Simulation summary

Crystal, Space group, System, Method, Enthalpy of formation [eV/atom]
TaReO6, P-1, no spin, r2SCAN+rVV10, -2.29